DFT results

1. wurtzite GaN [P63mc], Pd on Ga's site, charge 0, spin 3/2, about C3v symmetry, nucleus: Ga with 4 N at 1.93 to 1.95 Å, 3.2 Å from the atom with the most spin, mean of 3 alike: PBEsol on HSE06 geometries (remark: the sign means little, as η is near 1) ⁶⁹Ga nuclear quadrupole coupling eQV_zz/h 4.53 MHz